Ta₂Pt₃ (I4/mmm)
functional: AM05
volume: 15.6 Å³/atom

CsYIn₂I₄Br₂ (P1)
functional: DFT (r2SCAN)
remark: doubtful: this method may have relaxed the cell to another structure than the given one
mean electronic relative permittivity: 3.846

WMoAgAl₉ (P312)
functional: r2SCAN+SOC
volume: 15.4 Å³/atom

Pt₄Ni₃PdSi₄ (I4̄2m)
functional: PET-OMat-S (machine-learned potential)
bulk modulus: 202 GPa

Au₄Se₄Br₃Cl (P1)
functional: rVV10
volume: 28.1 Å³/atom

CuGa₃As₂Se₂ (P4̄m2), under an applied pressure of 4.5 GPa
functional: hybrid DFT (HSE06)
remark: without LO-TO splitting
top optical phonon: 298 cm-1

RuCoNiAl₃ (P4mm), biaxial ε∥ = +1%, (001) plane
functional: DFT (PBEsol)
volume: 12.3 Å³/atom

PtSSe (C2/m)
functional: DFT (LDA)
remark: doubtful: it includes the strain energy of another functional's geometry
energy of formation: -0.44 eV/atom

MoRu₂Co (P4/mmm)
functional: TM
density of states within about 0.2 eV of the Fermi level: 0.881 states/eV per atom
mean Fermi velocity: 4.023 10⁵ m/s

ScZr₄ (I4/m)
functional: PET-OMat-S (machine-learned potential)
volume: 23.2 Å³/atom

Co₂Si (P6̄2m)
functional: HISS
net moment: 0.76 μB/atom

Ga₂Te₅ (I4/m), biaxial ε∥ = +1.2%, (001) plane
functional: DFT (r2SCAN)
energy relative to the unstrained cell: 0.788 meV/atom
mean in-plane stress, positive in tension: 0.386 GPa